Calculated properties

WZrNb [Imma, #74] by vdW-DF2 → formation energy 0.28 eV/atom
Fe3Sn2Pb [P-6m2] by RPA@PBEsol (remark: doubtful: it includes the strain energy of another functional's geometry) → formation energy 0.05 eV/atom
SnNiFe2 [F-43m, #216] by r2SCAN+rVV10 → formation energy -0.03 eV/atom
HfScTa2Ga2 [Imma] by r2SCAN → formation energy -0.41 eV/atom